Calculated properties

- Se2 V1, two-dimensional crystal: SevenNet-0 (machine-learned potential) (remark: without LO-TO splitting) highest phonon wavenumber at q = 0 (without LO–TO splitting) 256 cm⁻¹
- NbVSi2 in Immm: GGA-PBEsol density 5.894 g/cm³, mean nearest-neighbour distance 2.508 Å, cell parameter a 3.353 Å, cell length b 4.431 Å, lattice parameter c 7.584 Å, mean distance between the niobium site and the 12 closest atoms 2.744 Å
- Mo4SSe7 in P3m1, +1.6% biaxial strain in the (0001) plane: PBE+D3(BJ) cell parameter a 3.313 Å, lattice parameter c 25.13 Å, density 6.732 g/cm³, mean nearest-neighbour distance 2.518 Å, distance from selenium to the closest atom in its first coordination shell 2.534 Å, maximum distance from Se to its first-shell neighbors 2.543 Å
- Al2 Pt1 Ta1 in I4/mmm, same cell size and shape as TaNiAl2: GGA-PBE near-Fermi-level density of states (DOS, window half-width ≈ 0.2 eV) 0.487 states/eV per atom, mean Fermi velocity ⟨vF⟩ 4.142 10⁵ m/s
- ordered Al0.75In0.25As in P-43m: r²SCAN volume per atom 24.1 Å3/atom
- ordered MoSe1.25Te0.75 in Pm, biaxially strained by -0.5% in the (001) plane: HSE theoretical lowest direct band-gap energy E_dir 1.309 eV
- ordered W0.5Mo0.5PAs in Cm, biaxially strained by +2% in the (100) plane: r²SCAN maximum distance from As to its first-shell neighbors 2.648 Å, lattice strain Δd/d0 of the (100) planes -0.971 %
- Ba3 Hf1 O9 Pb2 in P4/mmm: LAK (remark: doubtful: it includes the strain energy of another functional's geometry) ΔEf -2.54 eV atom⁻¹
- Al1 In2 P3 in P3m1: r²SCAN (remark: doubtful: it includes the strain energy of another functional's geometry) ΔEf -0.47 eV atom⁻¹
- ordered Ga1.5Al0.5O3 in R-3: GGA-PBEsol density 5.836 g/cm³, mean nearest-neighbour distance 1.906 Å, cell parameter a 4.948 Å, lattice parameter c 26.75 Å
- Si9 Sn5 in R3m, +2.4% uniaxial strain parallel to [11-20]: PET-OMAD-S (machine-learned potential) E_strain 3.475 meV atom⁻¹, tension-positive uniaxial stress 1.869 GPa
- GeBiSbSe4 in R3m: LDA (remark: doubtful: the gap is so narrow that the bands may be crossed or inverted) theoretical lowest direct band-gap energy E_dir 0.028 eV